formula  symmetry  system  method  remark  result
low-cristobalite SiO₂ (101) facet carrying trimethylsilyloxy groups at 2.4/nm² and OH at 2.4/nm²  -  C atom (in C5H2F6O2; bonded to O and 2 C, and to C of the surface) of reacted hexafluoroacetylacetone (enol) (turned into C6H5F6O2 (with CH3 from the slab, on Si)), surface coverage 0.61 nm⁻²  PBEsol ΔSCF on r2SCAN+rVV10 geometries  its lab check passed, but had no case like this; one of several forms of this termination; other products may be lower  binding energy E_b of the carbon 1s level with respect to the vacuum level of the surface without adsorbates (calibrated to one measured line) 292.33 eV
bare Mo(110) slab  -  reaction [C5H14NSi]* + TaCl5 → Cl* + [C5H14NSi]TaCl4* at a full inhibitor layer of (dimethylamino)trimethylsilane (bound by SiMe3(NMe2) → SiC5H14N* + ½ H2; 2.0 per nm²), surface cell area 1.54 nm², p = 10 Pa  transition-state theory on optB88-vdW//r2SCAN+rVV10  not checked against measurements; an upper limit; with estimated vibrations  log10 of the site-normalized net reaction rate in s⁻¹ at 250 °C, with competing channels neglected 4.1; log10 of the site-normalized net reaction rate in s⁻¹ at 400 °C, with competing channels neglected 4.0; log10 of the site-normalized net reaction rate in s⁻¹ at 550 °C, with competing channels neglected 1.5
Σ3 (112) symmetric tilt grain boundary about the [11̄0] axis in CsCl-type RuAl, with S substituting for Al  -  number of solute atoms per unit GB area = 4.59 nm⁻²  PBEsol + Landauer transport  the same calculation in r2SCAN missed its lab check on pure metals' clean boundaries; may not be converged  Δγ_GB (specific resistance change from the clean GB) 0.314 fΩ m²; RA 0.936 fΩ m²; electron reflection coefficient R (mean) 56.1 %; area-normalised Landauer conductance, G/A 0.6000 ×10¹⁵ S/m²
HiPr-amd adsorbed on Al-terminated θ-CuAl2(001)  -  HiPr-amd: N,N'-diisopropylacetamidine  optB88-vdW//rev-vdW-DF2  the same calculation in rev-vdW-DF2 missed its lab check  energy of adsorption (negative = exothermic) -2.02 eV; formation energy (gas-phase references: CH₄, NH₃, H₂) 4.61 eV
an isolated pair of neutral Li and Cl atoms  -  lowest electronic state found, head-on collision, by centre-of-mass energy  scalar-relativistic LDA  not checked against measurements  closest-approach distance at 1 eV 1.320 angstrom; closest-approach distance at 3 eV 1.260 angstrom; closest-approach distance at 10 eV 1.115 angstrom; closest-approach distance at 30 eV 0.881 angstrom; closest-approach distance at 100 eV 0.591 angstrom; closest-approach distance at 300 eV 0.4021 angstrom
silicon (Si)  -  In_Si-Siᵢ, charge 0, spin 1/2, about Cs symmetry, nucleus: Si with 4 Si at 2.35 to 2.40 Å, 2.73 Å from the atom with the most spin  DD-PBE0 on HSE06 geometries  probably depends on the cell's size; rough, as it's sensitive to the k-mesh; the isotropic part lacks core polarization  isotropic ²⁹Si hyperfine parameter A_iso -4.24 MHz; anisotropic ²⁹Si hyperfine constant b (A∥ = a + 2b) 0.45 MHz
bare Cu(111) slab  -  reaction HfCl4 → HfCl3* + Cl* at a full inhibitor layer of hexanethiol (bound by HexSH → C6H13S* + ½ H2; 6.1 per nm²), in-plane cell area 1.48 nm²  r2SCAN+rVV10  not checked against measurements; a product has no bond to the surface, and might desorb; includes a rearrangement of the surface; the inhibitors move aside, over an unknown barrier  reaction energy to the adsorbed products, relative to the separated reactants 0.68 eV
zero-bias MIM junction of FE Hf₀.₅Zr₀.₅O₂(001) (Pca2_1) with Mo(110) on both sides  -  8 cation layers thick, ordered alloy, bcc Mo strained to match the film, abrupt single-domain model, polarization referenced to cubic fluorite, top interface with all outermost cations replaced by La and 1/2 O removed per outermost cation, polarization pointing toward that interface  HSE06 band edges on the r2SCAN+rVV10 line-up  this method missed its lab check  electron injection barrier at the electrode from which the polarization points away 1.99 eV; n-type Schottky barrier with polarisation pointing towards the interface 1.90 eV; p-type Schottky barrier with polarisation pointing away from the interface 3.76 eV; hole SBH at the interface on the head side of the polarization vector 3.85 eV
reaction Ni(iPr-amd)2(g) + 3/2 SiH3Cl(g) → NiSi(s) + 2 CH3CH(CH3)NC(CH3)NC(CH3)CH3(g) + 1/2 SiHCl3(g) + 3 H2(g)  -  iPr-amd: N,N'-diisopropylacetamidinate  optB88-vdW//rev-vdW-DF2  this method missed its lab check, putting depositions too far uphill  reaction energy without zero-point or thermal corrections -0.22 eV; Gibbs free energy of reaction at 200 °C and 1 bar partial pressure of each gas -2.70 eV; Gibbs free energy of reaction at 300 °C and 1 bar partial pressure of each gas -3.13 eV; Gibbs free energy of reaction at 400 °C and 1 bar partial pressure of each gas -3.57 eV
second transition state in the aqueous cleavage of the Si-O bond of Si(NHSiH3)(OSiH3)(OH)-OSiH3 (a cluster model of silicon oxynitride) by F⁻  -  3 further explicit waters, etchant at 1 mol/L, associative path; at this point: Si-O breaks  B3LYP-D4/C-PCM  -  length of the Si–O bond to the leaving group 2.463 angstrom; absolute value of the imaginary frequency 127 cm⁻¹
aqueous cleavage of the Si-As bond of SiH2(OH)-AsH2 (a cluster model of arsenic-doped silicon) by HF2⁻  -  microsolvated by 3 extra waters, 1 mol/L etchant, associative route  LC-ωPBE-D3(BJ)/SMD//B3LYP-D4  this method missed its lab check  ΔG of the reactant complex vs. separated reactants (25 °C) 25.0 kJ mol⁻¹; free energy of the Si–F bond-forming transition state TS1 relative to the isolated reactants at 25 °C 46.9 kJ mol⁻¹; G(adduct intermediate) − G(separated reactants) at 25 °C 34.5 kJ mol⁻¹; ΔG(TS2, Si–As cleavage + H transfer) vs. separated reactants at 25 °C 42.6 kJ mol⁻¹; relative Gibbs energy of the post-reaction complex (25 °C, separated reactants as zero) -65.3 kJ mol⁻¹
the reaction HCOOH* → HCOO* + H* on Rh(111) precovered with 4.0 CH3C per nm²  -  1.01 nm² cell  harmonic transition-state theory on optB88-vdW//rev-vdW-DF2  the same calculation in rev-vdW-DF2 missed its lab check on clean surfaces' barriers; any barrier to entering the layer is left out  base-10 logarithm of the reaction probability per incident gas molecule at 300 °C, if not blocked by the layer 0.0
Pca2_1 HfO₂ (011) slab in vacuum (8 cation layers)  -  polarization axis c, -3% applied biaxial strain, 1 OH⁻ bound to the positively poled surface and as many H⁺ to the negatively poled one per 35 Å² cell  r2SCAN+rVV10  not checked against measurements; it may have no barrier to the lower form; only metastable  expansion (+) or contraction (−) of the 7–8 cation layer spacing relative to bulk (numbering starts at the face the polarization points toward) -7.3 %
aqueous-phase breaking of the Si-Cl bond of SiH₃-Cl by the F⁻ ion  -  microsolvated by 3 extra waters, 1 mol/L etchant, associative route  ωB97M-V/SMD//B3LYP-D4  this method missed its lab check; no saddle was found, so a constrained structure stands in for it; in ωB97M-V/SMD it lies below a neighboring minimum, so is no barrier from that side  free energy of the Si–F bond-forming transition state TS1 relative to the isolated reactants at 25 °C 28.6 kJ mol⁻¹
BaPd2Sb2  I4/mmm  r2SCAN structure  r2SCAN + spin-orbit coupling + Boltzmann transport with a constant mean free path  not checked against measurements; without dispersion, so weakly bound layers or chains may lie too far apart  transverse Lorentz-force magnetoresistance Δρ/ρ (mean over three axes, B × MFP = 100 T nm) 0.66 %; transverse Lorentz-force magnetoresistance Δρ/ρ (mean over three axes, B × MFP = 1000 T nm) 24 %; longitudinal Lorentz-force magnetoresistance Δρ/ρ_0 (three-axis mean, B × mean free path = 100 T nm) 0.17 %; longitudinal Lorentz-force magnetoresistance Δρ/ρ_0 (three-axis mean, B × mean free path = 1000 T nm) 7.2 %
Ir self-diffusion along the coincidence interface of Ir(111) with Si-terminated 3C-SiC(111)  -  4:3 heterointerface supercell, azimuthal angle 30°, misfit strain of 1.9% and 1.9% accommodated in SiC  RPBE  the same calculation in r2SCAN missed its lab check; an idealized interface  sum of migration energy along [1̄01] and any defect formation energy 3.55 eV; sum of migration energy along [12̄1] and any defect formation energy 3.55 eV; activation energy in the easiest direction minus the bulk value -0.52 eV
amorphous 1:1:4 indium-gallium-zinc oxide  -  Ga atom (bonded to 4 O; 3.80 Å from the defect) at interstitial H (charge -1; as a hydroxyl; nearest metals Zn at 2.5 Å, Zn at 2.6 Å, In at 2.7 Å, In at 2.8 Å and Zn at 2.9 Å)  HSE06 on r2SCAN geometries  such values missed their lab check; a learned potential made the glass; it may ionize in a larger cell; metals trap two of the electrons, and in HSE06 such forms are almost never as stable as charge +1  C_Q (e²qQ/h) of ⁷¹Ga 15.5 MHz
SrTiO₃ perovskite (2 Gd_Sr + 1 Sr vacancy per 4 f.u.)  -  stress-free Pm cell, most stable ordering found, pseudocubic frame with a ≤ b ≤ c, single-domain state at 0 K, strain held fixed  r2SCAN+rVV10 with its own Born charges and ε∞  this method missed its lab check; the cell is polar, so this may be a frozen ferroelectric's response; omits the quantum motion that keeps real SrTiO3 non-polar  ε_a(0) 53.5; static relative permittivity along the b axis 34.6; static dielectric constant along c 85.5
lone Cu adatom at a step of W(110) whose edge runs along a close-packed row  -  -  transition-state theory on PBEsol with r2SCAN+rVV10's prefactor  the same calculation in r2SCAN+rVV10 missed its lab check on barriers  ledge-diffusion hop rate per path along the step bottom at 25 °C 930000 s⁻¹; ledge-diffusion hop rate per path along the step bottom at 100 °C 1.9e+07 s⁻¹; ledge-diffusion hop rate per path along the step bottom at 250 °C 5.7e+08 s⁻¹; ledge-diffusion hop rate per path along the step bottom at 400 °C 3.8e+09 s⁻¹
surface reaction NH(ads) → H(ads) + N(ads) on Ir(111)  -  -  rev-vdW-DF2  -  stretched N-H bond length in the TS geometry (bond breaking) 1.41 angstrom; ν_imag of the transition state (magnitude, slab frozen) 1204 cm⁻¹; net atomic Bader charges summed over the adsorbate in the transition state -0.58 e; ZPE(TS) − ZPE(reactant state) -0.17 eV
Ge in place of one Si atom 3.0 Å below the Co/Si-terminated CoSi(100) surface  -  -  rev-vdW-DF2  this method missed its lab check on pure metals; the clean slab may be magnetic  Ge_Si defect formation energy with chemical potentials from solid Ge and solid Si 0.93 eV
the gas-phase dissociative ionization e⁻ + Sn(iPr)(NMe2) → Sn(iPr)⁺ + NMe2 + 2 e⁻  -  -  B2GP-PLYP-D3(BJ)//ωB97X-D3(BJ)  not checked against measurements  thermodynamic threshold (T = 0 K) 9.34 eV
ferroelectric orthorhombic zirconia  -  point defect C_Zr  r2SCAN with HSE06 band edges + a polaron self-interaction correction  the carriers may be the host's own; a charge may not be stable; the host's gap may be too narrow; the carriers probably lie mostly on the host's atoms  (+1/+3) transition level above the valence band 0.74 eV; (+1/+3) transition level below the conduction band 4.76 eV
4H-silicon carbide  -  B_C-Fᵢ, polytype: 4H, site: C (k), charge: +1, electron spin: 1/2, symmetry: ~Cs  PBEsol on HSE06 geometries  -  total spin-up minus spin-down population of the B atoms 0.31 electrons; total spin-up minus spin-down population of the C atoms 0.42 electrons; total spin-up minus spin-down population of the F atoms 0.04 electrons; total spin-up minus spin-down population of the Si atoms 0.23 electrons